When the reaction Ru(cymene)(chd)* → Ru(cyclo[C(C(CH3)2)CHCHC(CH3)CHCH])(chd)* + H* on Ru(10-11) (chd: 1,3-cyclohexadiene, cymene: p-cymene) is calculated with harmonic transition-state theory on optB88-vdW//rev-vdW-DF2 (remark: the same calculation in rev-vdW-DF2 missed its lab check on barriers), the log10 k_f(200 °C) in s⁻¹ is 9.9, the log10 k_f(300 °C) in s⁻¹ is 10.5, the log10 k_f(400 °C) in s⁻¹ is 10.9, the base-10 logarithm of the per-site reverse rate constant in s⁻¹ at 300 °C and unit coverages is -14.8 and the log10 of the reactive uptake coefficient per gas-surface collision at T = 300 °C is 0.0.

We ran harmonic transition-state theory on optB88-vdW//rev-vdW-DF2 on decomposition of surface-bound SiClN(CH3)2 to N(CH3)2* and SiCl* on Ru/Si-terminated CsCl-type RuSi (110) (remark: the same calculation in rev-vdW-DF2 missed its lab check on barriers) and found that its log10 k_f(200 °C) in s⁻¹ is 2.7, its log10 k_f(300 °C) in s⁻¹ is 4.6, its log10 k_f(400 °C) in s⁻¹ is 5.9 and its base-10 logarithm of the per-site reverse rate constant in s⁻¹ at 300 °C and unit coverages is 12.2.

We ran harmonic transition-state theory on optB88-vdW//rev-vdW-DF2 on chlorine transfer from adsorbed SiCl2OCH(CH2N(CH3)2)(CH3) to the Ni/Si-terminated NiSi(111) surface leaving adsorbed SiClOCH(CH2N(CH3)2)(CH3) (remark: the same calculation in rev-vdW-DF2 missed its lab check on barriers) and found that its log10 k_f(200 °C) in s⁻¹ is 10.8, its log10 k_f(300 °C) in s⁻¹ is 11.1, its log10 k_f(400 °C) in s⁻¹ is 11.4 and its base-10 logarithm of the per-site reverse rate constant in s⁻¹ at 300 °C and unit coverages is 6.0.

We ran harmonic transition-state theory on optB88-vdW//rev-vdW-DF2 on SiF2CH3(ads) → SiFCH3(ads) + F(ads) on the Ir(111) surface (remark: the same calculation in rev-vdW-DF2 missed its lab check on barriers) and found that its log10 k_f(200 °C) in s⁻¹ is -2.6, its log10 k_f(300 °C) in s⁻¹ is 0.1, its log10 k_f(400 °C) in s⁻¹ is 2.0 and its base-10 logarithm of the per-site reverse rate constant in s⁻¹ at 300 °C and unit coverages is 9.7.

When CH* → C* + H* on the Al-terminated (110) surface of Al3Ta is calculated with harmonic transition-state theory on rev-vdW-DF2 (remark: this method missed its lab check on barriers), the log10 k_f(200 °C) in s⁻¹ is -4.7, the log10 k_f(300 °C) in s⁻¹ is -1.5, the log10 k_f(400 °C) in s⁻¹ is 0.7 and the base-10 logarithm of the per-site reverse rate constant in s⁻¹ at 300 °C and unit coverages is 8.2.

When the fragmentation Ta(NH)Br5(a) → TaBr5(a) + NH(a) on (10-11)-oriented ε-TaN with nitrogen termination is calculated with harmonic transition-state theory on optB88-vdW//rev-vdW-DF2 (remark: the same calculation in rev-vdW-DF2 missed its lab check on barriers; only an estimate, as no saddle converged; a reactant or product has no intact minimum; further bonds break past the saddle), the log10 k_f(200 °C) in s⁻¹ is 6.5, the log10 k_f(300 °C) in s⁻¹ is 7.6 and the log10 k_f(400 °C) in s⁻¹ is 8.3.

When HCl* + * → Cl* + H* on Si-terminated tetragonal MoSi2(112), with * a surface site is calculated with harmonic transition-state theory on RPBE//rev-vdW-DF2, the log10 k_f(200 °C) in s⁻¹ is 9.5, the log10 k_f(300 °C) in s⁻¹ is 9.9, the log10 k_f(400 °C) in s⁻¹ is 10.2, the base-10 logarithm of the per-site reverse rate constant in s⁻¹ at 300 °C and unit coverages is -4.0 and the log10 of the reactive uptake coefficient per gas-surface collision at T = 300 °C is -4.5.

We ran harmonic transition-state theory on rev-vdW-DF2 on the loss of one H atom from adsorbed CH2NH2 to the Co/Si-terminated CoSi2(110) surface, leaving CH2NH* and H* (remark: this method missed its lab check on barriers) and found that its log10 k_f(200 °C) in s⁻¹ is 6.5, its log10 k_f(300 °C) in s⁻¹ is 7.7, its log10 k_f(400 °C) in s⁻¹ is 8.5 and its base-10 logarithm of the per-site reverse rate constant in s⁻¹ at 300 °C and unit coverages is 6.2.

When the reaction Al(N(CH3)2)2(CH3)* → Al(N(CH3)2)2* + CH3* on Al-terminated γ-TiAl(110) is calculated with harmonic transition-state theory on optB88-vdW//rev-vdW-DF2 (remark: the same calculation in rev-vdW-DF2 missed its lab check on barriers; the saddle has no imaginary mode on a rigid slab), the log10 k_f(200 °C) in s⁻¹ is 4.9, the log10 k_f(300 °C) in s⁻¹ is 6.4, the log10 k_f(400 °C) in s⁻¹ is 7.4, the base-10 logarithm of the per-site reverse rate constant in s⁻¹ at 300 °C and unit coverages is 7.7 and the log10 of the reactive uptake coefficient per gas-surface collision at T = 300 °C is 0.0.

We ran harmonic transition-state theory on r2SCAN+rVV10//rev-vdW-DF2 on the fragmentation of surface-bound Mo(NH)(OH)Cl into surface-bound Mo(NH)Cl and OH on the (001) face of beta-Mo2N terminated by molybdenum and nitrogen (remark: the same calculation in rev-vdW-DF2 missed its lab check on barriers) and found that its log10 k_f(200 °C) in s⁻¹ is 5.6, its log10 k_f(300 °C) in s⁻¹ is 6.9, its log10 k_f(400 °C) in s⁻¹ is 7.8 and its base-10 logarithm of the per-site reverse rate constant in s⁻¹ at 300 °C and unit coverages is 9.6.

When SiHCl(ads) → SiH(ads) + Cl(ads) on the Mo(110) surface is calculated with harmonic transition-state theory on RPBE//rev-vdW-DF2 (remark: the barrier may be far too high, as the path may not begin at the reactant's lowest pose), the log10 k_f(200 °C) in s⁻¹ is 5.1, the log10 k_f(300 °C) in s⁻¹ is 6.3, the log10 k_f(400 °C) in s⁻¹ is 7.1 and the base-10 logarithm of the per-site reverse rate constant in s⁻¹ at 300 °C and unit coverages is 1.2.

When the formation of CH2* and C* from CH2C* on the Si/Ti termination of C54-TiSi2(131) (cell axes ordered a < b < c) is calculated with harmonic transition-state theory on optB88-vdW//rev-vdW-DF2 (remark: the same calculation in rev-vdW-DF2 missed its lab check on barriers), the log10 k_f(200 °C) in s⁻¹ is -3.6, the log10 k_f(300 °C) in s⁻¹ is -0.6 and the log10 k_f(400 °C) in s⁻¹ is 1.4.